Computed values

When the InLaPt(0001) surface (P$\bar{6}$2m) (Pt$_2$In$_3$ termination above La$_3$Pt and, on the other side, La$_3$Pt termination above Pt$_2$In$_3$) is calculated with r2SCAN, the mean surface excess energy per unit area is 1.24 J/m² and the mean tensile surface stress τ (in-plane average) is 0.9 N/m.
When a Cu-on-Zn antisite ($\mathrm{Cu_{Zn}}$) in CuInS$_5$Zn$_3$ (P1) (Wyckoff position 1a (0.99, 0.4, 0.79)) is calculated with r2SCAN with HSE06 band edges (remark: further charges may be stable), the (0/-1) CTL above the VBM is 0.59 eV and the (0/-1) CTL below the CBM is 1.59 eV.
When a pair made of Y on the Al site and the H interstitial ($\mathrm{Y_{Al}}$–$\mathrm{H_{i}}$) in α-alumina (R$\bar{3}$c) is calculated with HSE06, the binding energy E$_b$ (energy cost of separating the pair) for neutral pair from neutral constituents is 0.02 eV.
We ran r2SCAN on the (101) surface of SrMnRhGe2 (I-4m2) (ending in Mn over Ge, Ge, Rh, Sr, Mn, Ge, Ge, Rh and Sr) and found that its vacuum work function is 4.3 eV.
When Si on As's site in Ba3(AsO4)2 (R-3m) is calculated with r2SCAN with HSE06 band edges (remark: further charges may be stable), the zero-phonon transition energy for electron capture by the q = 0 defect is 4.71 eV, the lattice reorganization energy λ (e⁻ capture, initial q = 0) is 1.11 eV, the average vibrational quantum for electron capture by a centre of charge 0 is 53 meV, the lower limit of the Huang-Rhys parameter for electron capture at q = 0 is 21.1, the classical activation energy for non-radiative electron capture by a centre of charge 0 is 2.92 eV and the emission peak energy for radiative electron capture in charge state 0 is 3.60 eV.
We ran HSE06 on a pair made of a missing Zn atom and the H interstitial ($\mathrm{v_{Zn}}$–$\mathrm{H_{i}}$) in cubic zinc telluride and found that its binding energy E$_b$ (energy cost of separating the pair) for p-type limit, E$_F$ = E$_v$ is 0.90 eV, its binding energy E$_b$ (energy cost of separating the pair) for E$_F$ = E$_v$ + E$_g$/2 is 1.48 eV and its binding energy E$_b$ (energy cost of separating the pair) for neutral pair from neutral constituents is 2.50 eV.
When Sr6YSc(BO3)6 (R-3) is calculated with r2SCAN, the nearest-neighbour B–O distance is 1.36 Å, the nearest-neighbour Sc–O distance is 2.09 Å, the nearest-neighbour Y–O distance is 2.28 Å and the nearest-neighbour Sr–O distance is 2.52 Å.
When PdSe$_4$Te (C2/m) is calculated with r2SCAN+rVV10, the N(E$_F$) including spin-orbit coupling is 0.21 per eV per atom.
When the B1 lead sulfide(1 0 0) surface (PbS termination above PbS) is calculated with r2SCAN+rVV10, the specific surface energy is 0.4 J/m².
We ran r2SCAN+rVV10 with HSE06 band edges on a Se-on-Tl antisite ($\mathrm{Se_{Tl}}$) in HfSe$_3$Tl$_2$ (P2$_1$/m) (crystallographic site 2e at (0.06, 0.25, 0.16), synthesis conditions most favoring the defect) and found that its energy of formation for net charge +1 with the electron chemical potential at the VBM is 0.67 eV and its energy of formation for net charge -1 with the electron chemical potential at the VBM is 0.89 eV.
We ran r2SCAN on the α-Al$_{11}$La$_3$(1 2 3) surface (2 Al termination above Al) and found that its displacement of surface aluminum atoms away from the middle of the slab is 0.01 Å.
When a La-on-Cu antisite ($\mathrm{La_{Cu}}$) in CuLaSTe (P2$_1$/c) is calculated with r2SCAN with HSE06 band edges (remark: further charges may be stable), the (+2/+1) CTL above the VBM is 1.02 eV, the (+2/+1) CTL below the CBM is 0.05 eV, the (+1/0) CTL above the VBM is 1.05 eV and the (+1/0) CTL below the CBM is 0.01 eV.
When a self-trapped electron in MgHg3S4 (P-43m) is calculated with r2SCAN+rVV10 (remark: no self-trapped carrier was found), the energy gain of the trapped state over the delocalized state is 0.00 eV.
We ran r2SCAN+rVV10 with HSE06 band edges on Li on Zn's site in Mg2CdZnSe4 (I-42m) and found that its full width at half maximum of the emission band at 300 K for electron capture at charge 0 is 0.43 eV.
When a pair made of a B-on-N antisite and C on the N site ($\mathrm{B_{N}}$–$\mathrm{C_{N}}$) in h-boron nitride (P6$_3$/mmc) is calculated with HSE06, the binding energy E$_b$ (energy cost of separating the pair) for $\mathrm{B_{N}}^{0}$ + $\mathrm{C_{N}}^{0}$ -> ($\mathrm{B_{N}}$–$\mathrm{C_{N}}$)$^{0}$ is 0.68 eV, the binding energy E$_b$ (energy cost of separating the pair) for $\mathrm{B_{N}}^{0}$ + $\mathrm{C_{N}}^{-1}$ -> ($\mathrm{B_{N}}$–$\mathrm{C_{N}}$)$^{-1}$ is 0.08 eV and the binding energy E$_b$ (energy cost of separating the pair) for $\mathrm{B_{N}}^{-1}$ + $\mathrm{C_{N}}^{-1}$ -> ($\mathrm{B_{N}}$–$\mathrm{C_{N}}$)$^{-2}$ is -1.20 eV.
We ran r2SCAN+rVV10 with HSE06 band edges on Pb on the Bi site ($\mathrm{Pb_{Bi}}$) in BiSbTe$_3$ (P2/m) and found that its (0/-1) CTL above the VBM is 0.00 eV and its (0/-1) CTL below the CBM is 0.63 eV.
When the (001) surface of BiMnO3 (C2/c) (ending in half a plane of O over BiO and, on the other side, ending in half a plane of O over Mn) is calculated with r2SCAN, the mean surface excess energy per unit area is 1.12 J/m² and the mean tensile surface stress τ (in-plane average) is 0.6 N/m.
When a random alloy of In0.5Ga0.5Se (R3m) is calculated with HSE06, the energy gap to the conduction band edge at the zone-boundary point k = (0.5, 0, 0.5) is 1.86 eV.
When the orthorhombic dysprosium aluminate(1 1 0) surface (O termination above a half layer of O and Dy) is calculated with r2SCAN (remark: 4f levels left out), the E$_{SS}$ − E$_V$ (filled surface states) is 0.61 eV, the depth of empty surface states below the conduction band minimum is 1.21 eV and the average surface stress (f$_{xx}$ + f$_{yy}$)/2 (positive in tension) is -0.2 N/m.
We ran HSE06 on a pair made of La on the Hf site and W on the Hf site ($\mathrm{La_{Hf}}$–$\mathrm{W_{Hf}}$) in monoclinic hafnium oxide (P2$_1$/c) (remark: shallow levels aren't counted) and found that its maximum stable charge is 2 e.
When a pair made of Al on the Ga site and the F interstitial ($\mathrm{Al_{Ga}}$–$\mathrm{F_{i}}$) in wurtzite gallium nitride (P6$_3$mc) is calculated with HSE06 (remark: Al_Ga–F_i can rearrange into a lower defect; F_i can rearrange into a lower defect), the binding energy E$_b$ (energy cost of separating the pair) for $\mathrm{Al_{Ga}}^{0}$ + $\mathrm{F_{i}}^{+1}$ -> ($\mathrm{Al_{Ga}}$–$\mathrm{F_{i}}$)$^{+1}$ is 0.30 eV and the binding energy E$_b$ (energy cost of separating the pair) for $\mathrm{Al_{Ga}}^{0}$ + $\mathrm{F_{i}}^{-1}$ -> ($\mathrm{Al_{Ga}}$–$\mathrm{F_{i}}$)$^{-1}$ is 0.34 eV.
We ran r2SCAN on the columbite-type calcium metaniobate(1 1 0) surface (O termination above O and Nb, from the bulk band edges) and found that its VBM depth below vacuum is 7.8 eV.
When the anti-Ruddlesden–Popper As$_2$Ba$_4$O(1 0 1) surface (a half layer of BaO termination above Ba) is calculated with r2SCAN+rVV10, the displacement of surface barium atoms away from the middle of the slab is -0.02 Å and the displacement of surface oxygen atoms away from the middle of the slab is -0.15 Å.
When the Al self-interstitial ($\mathrm{Al_{i}}$) in aluminum sulfide (I4$_1$/amd) (under the most favorable growth conditions for the defect) is calculated with r2SCAN with HSE06 band edges (remark: further charges may be stable), the energy of formation for net charge +3 with the electron chemical potential at the VBM is -4.95 eV, the energy of formation for net charge +2 with the electron chemical potential at the VBM is -2.38 eV and the energy of formation for net charge +1 with the electron chemical potential at the VBM is -0.87 eV.